DFT results

With PBEsol, we obtain for the point defect Cr_{Mo} in MoAl5 in #167 (1/8 substitution) (remark: doubtful: it includes the strain energy of another functional's geometry) a substitution energy of 0.9 eV. Calculations on the point defect Ta_{Nb} (site 3 of 5) in Nb5C2N3 in #8 (1/15 substitution) with AM05 (remark: doubtful: it includes the strain energy of another functional's geometry) yield a substitution energy of 0.0 eV. Calculations on the point defect As_{Se} in CdI2-type stannic selenide (1/18 substitution) with PBE+D3(BJ) (remark: doubtful) yield a substitution energy of 1.5 eV. Calculations on the point defect F_{O} (site 1 of 2) in Mg2SiO4 (dimagnesium silicate) in #164 (1/24 substitution) with r2SCAN yield a substitution energy of 3.0 eV. With SevenNet-0 (machine-learned potential), we obtain for the point defect Al_{Zn} in Mg3ZnO4 in #10 (1/4 substitution) a substitution energy of -1.3 eV. Calculations on the point defect O_{N} in B1 zirconium(III) nitride (1/27 substitution) with SevenNet-l3i5 (machine-learned potential) yield a substitution energy of -1.4 eV. With LDA, we obtain for Al substituting for Hg (site 2 of 3) in HgZnS2 in P3m1 (1 in 9) (remark: doubtful: it includes the strain energy of another functional's geometry) a substitution energy of -1.2 eV. With PET-MAD-S 1.6 (machine-learned potential), we obtain for Au substituting for Mg in CaMgHf2P4 in P4/mmm (1 in 8) a substitution energy of 2.5 eV.